1. α-cristobalite SiO2(101) with a single-silanol density of 4.9 nm⁻², reaction O-H* + SiH2(NHtBu)2 → O-SiH(NHtBu)2* + H2 (first ligand exchange), 1.63 nm² cell: transition-state theory on rev-vdW-DF2//r²SCAN+rVV10 (remark: r2SCAN+rVV10 missed its lab check on barriers) log10 of the rate constant of crossing the barrier in s⁻¹ (from the adsorbed state, 100 °C) -6.1, log10 of the rate constant of crossing the barrier in s⁻¹ (from the adsorbed state, 200 °C) -2.1, log10 of the rate constant of crossing the barrier in s⁻¹ (from the adsorbed state, 300 °C) 0.5, log10 of the rate constant of crossing the barrier in s⁻¹ (from the adsorbed state, 400 °C) 2.3
2. Cl-terminated Si(001)-(2×1) under +3.0% biaxial strain, reaction SiCl2(g) + Cl* → SiCl3* (insertion in a surface bond) at a surface Si atom, 2.51 nm² cell: transition-state theory on ωB97M-V//r²SCAN+rVV10 (remark: not checked against measurements) log10 of the rate constant of crossing the barrier in s⁻¹ (from the adsorbed state, 800 °C) 9.4
3. otherwise H-covered Si(001)-2×1, reaction SiH2CH3* + H* → SiH2* + CH4(g) (elimination from an adsorbed fragment; the group's CH3 leaves with the other site's H) at neighbouring atoms of two dimers in one row (Ge-SiH2CH3 and Ge-H), 2.36 nm² cell: transition-state theory on HSE06-D3(BJ)//r²SCAN+rVV10 (remark: not checked against measurements) log10 of the rate constant of crossing the barrier in s⁻¹ (400 °C) -5.8, log10 of the rate constant of crossing the barrier in s⁻¹ (600 °C) -1.6, log10 of the rate constant of crossing the barrier in s⁻¹ (800 °C) 1.1, log10 of the rate constant of crossing the barrier in s⁻¹ (1000 °C) 2.9